First-principles data

tetragonal Zr3Cu [No. 123] | DFT-LDA | density of states within about 0.2 eV of the Fermi energy: 0.850 states/eV per atom
YLaAl4 [F-43m] | AM05+U | density of states within about 0.2 eV of the Fermi energy: 0.705 states/eV per atom
tetragonal AgCu8 [No. 139], under biaxial strain of +1.6% in the (001) plane | r2SCAN meta-GGA (remark: doubtful: the k-mesh, or the interpolation on it, may be too coarse) | density of states within about 0.2 eV of the Fermi energy: 0.284 states/eV per atom
In [I4/mmm] | SCAN | density of states within about 0.2 eV of the Fermi energy: 0.417 states/eV per atom | average band velocity magnitude at EF: 16.14 10⁵ m/s
tetragonal BaCuZnGa2 [No. 119], in the BaAuZnGa2 lattice | HSE06 hybrid DFT | density of states within about 0.2 eV of the Fermi energy: 0.500 states/eV per atom
MgRh2AgB [P4/mmm] | r2SCAN meta-GGA | density of states within about 0.2 eV of the Fermi energy: 0.163 states/eV per atom | polarization-averaged intraband plasma energy: 2.352 eV | basal-plane Drude plasma energy ħω_p: 2.326 eV | bare c-axis plasma frequency ωp,c: 2.402 eV | direction-averaged resistivity scaling figure of merit (ρ0λ): 46.49 10⁻¹⁶ Ω m² | basal-plane ρλ: 52.09 10⁻¹⁶ Ω m²
orthorhombic Mo3Cu [No. 65], in the V3Cu lattice | r2SCAN meta-GGA | density of states within about 0.2 eV of the Fermi energy: 0.495 states/eV per atom | average band velocity magnitude at EF: 7.518 10⁵ m/s
cubic TaTiFe4 [No. 216], in the HfTiFe4 lattice | DFT (PBEsol) | density of states within about 0.2 eV of the Fermi energy: 1.233 states/eV per atom | electron spin polarization in an energy window around EF: -28.73 % | maximum spin magnetic moment on a single atom: 1.663 Bohr magnetons
HfNbAsP [P63mc], on the lattice of HfZrAsP | vdW-DF3-opt1 | density of states within about 0.2 eV of the Fermi energy: 0.494 states/eV per atom
tetragonal Ti4Al [No. 87], in the Zr4Al lattice | optB88-vdW | density of states within about 0.2 eV of the Fermi energy: 1.480 states/eV per atom | electron spin polarization in an energy window around EF: 11.16 % | maximum spin magnetic moment on a single atom: 0.157 Bohr magnetons
Pt4AuCuSn2 [Amm2] | HSE06 hybrid DFT | density of states within about 0.2 eV of the Fermi energy: 0.263 states/eV per atom
tetragonal ZrTiSi [No. 139], under biaxial strain of -1.2% in the (001) plane | DFT (PBEsol) | density of states within about 0.2 eV of the Fermi energy: 0.818 states/eV per atom | energy difference ΔE with respect to the unstrained lattice: 4.563 meV/atom | mean in-plane normal stress in the tension-positive convention: -3.687 GPa
MgTaCo2 [P4/mmm], +1.6% biaxial strain in the (001) plane | DFT-LDA | density of states within about 0.2 eV of the Fermi energy: 0.945 states/eV per atom | average band velocity magnitude at EF: 2.476 10⁵ m/s | electron spin polarization in an energy window around EF: 8.98 % | maximum spin magnetic moment on a single atom: 0.148 Bohr magnetons
hexagonal ZrAgAl [No. 187], uniaxially strained by +0.75% along [0001] | r2SCAN meta-GGA | density of states within about 0.2 eV of the Fermi energy: 0.568 states/eV per atom | average band velocity magnitude at EF: 4.171 10⁵ m/s | energy difference ΔE with respect to the unstrained lattice: 0.234 meV/atom | uniaxial normal stress (compression negative): 0.762 GPa
hexagonal YZrPt4Al2 [No. 187] | DFT (PBEsol) | density of states within about 0.2 eV of the Fermi energy: 0.582 states/eV per atom | Hill shear modulus: 56.24 GPa | aggregate Young's modulus Y (VRH): 151.3 GPa | single-crystal elastic constant C11: 247.4 GPa | single-crystal elastic constant C12: 150.7 GPa | single-crystal elastic constant C13: 109.0 GPa
cubic ordered Zr3In0.5Al0.5 [No. 200] | HSE06 hybrid DFT | density of states within about 0.2 eV of the Fermi energy: 0.918 states/eV per atom